Density, by material and method

calcite-type MgCO3: calculated: DFT-r2SCAN 3.02 g/cm³; DFT-PBEsol 3.016 g/cm³; DFT-PBE 2.912 g/cm³ | measured: 3.01 g/cm³
spinel Lu2CdSe4: calculated: r2SCAN+rVV10 6.8 g/cm³; DFT-r2SCAN 6.68 g/cm³; DFT-PBEsol 6.888 g/cm³ | measured: 6.7 g/cm³ (spinel); 6.76 g/cm³ (spinel, X-ray density)
gunningite (ZnSO4·H2O): calculated: DFT-r2SCAN 3.36 g/cm³; DFT-PBE 3.19 g/cm³; r2SCAN+rVV10 3.44 g/cm³ | measured: 3.321 g/cm³ (gunningite, calculated from X-ray cell); 3.195 g/cm³ (monoclinic); 3.28 g/cm³ (288 K); 3.2 g/cm³ (monoclinic)
CoFe (Pm-3m): calculated: DFT (LDA) 9.021 g/cm³; DFT-PBEsol 8.707 g/cm³ | measured: 8.2 g/cm³ (wairauite)
cubic KBH4 (F-43m): calculated: DFT-PBE 1.187 g/cm³; DFT-HSE06 1.208 g/cm³; r2SCAN+rVV10 1.27 g/cm³ | measured: 1.178 g/cm³ (cubic)
Nd6Si4S17 (P-1): calculated: DFT-r2SCAN 4 g/cm³ | measured: 4.104 g/cm³ (triclinic, calculated from X-ray cell)
Mn(H2PO4)2·2H2O (P21/c): calculated: r2SCAN+U+rVV10 2.47 g/cm³ | measured: 2.4 g/cm³
rock-salt HfN (Fm-3m): calculated: DFT-PBE 13.63 g/cm³; DFT (LDA) 14.37 g/cm³; DFT-r2SCAN 13.8 g/cm³ | measured: 13.8 g/cm³ (cubic, 298 K); 14 g/cm³; 13.94 g/cm³ (cubic, theoretical density)
CaSe (Fm-3m): calculated: DFT (LDA) 4.047 g/cm³ | measured: 3.8 g/cm³; 3.82 g/cm³; 3.77 g/cm³ (B1); 3.806 g/cm³
Cu2V2O7 (C2/c): calculated: DFT-r2SCAN 4.26 g/cm³; r2SCAN+U 4.28 g/cm³ | measured: 3.869 g/cm³ (β (ziesite), calculated from X-ray cell)
shandite Co3Sn2S2: calculated: DFT-PBEsol 7.574 g/cm³; DFT-r2SCAN 7.36 g/cm³; DFT-PBE 7.19 g/cm³ | measured: 7.25 g/cm³ (rhombohedral, 298 K, calculated from X-ray cell)
monoclinic AgSbS2 (C2/c): calculated: r2SCAN+rVV10 5.25 g/cm³; DFT-r2SCAN 5.02 g/cm³; DFT-PBE 4.93 g/cm³ | measured: 5.26 g/cm³ (miargyrite); 5.36 g/cm³ (miargyrite)